Simulation summary

Cs2KNa3I6 (space group Cm); DFT-PBEsol; E_f -1.52 eV/atom
Ag2SiS3 (space group Cmc21); LAK (remark: doubtful: it includes the strain energy of another functional's geometry); E_f -0.55 eV/atom
SnO2 (space group P6322); DFT-HSE06; E_f -1.34 eV/atom; vs expt.: SnO2 (tetragonal, P42/mnm): formation enthalpy = -577.6 kJ/mol (298.15 K)
BiSb3S3Te3 (space group Pm), sheet, 1 layer; rVV10; E_f -0.17 eV/atom
Ti2TaNbC4 (space group P4mm); DFT-PBEsol; E_f -0.83 eV/atom
Rb2InBiI6 (space group R3); DFT-PBEsol; E_f -1.05 eV/atom
Ti3WNi2 (space group P4/mmm); DFT (LDA) (remark: doubtful: it includes the strain energy of another functional's geometry); E_f -0.25 eV/atom
AlIn5Sb6 (space group P31m); DFT-HSE06; E_f -0.23 eV/atom